Simulation summary

Compound  Symmetry  Theory  Energy of mixing from ZnGa2Se4 and ZnGa2S4 in the I-42m structure [meV/atom]
ZnGa2SeS3  Cm  r2SCAN+D4  4.348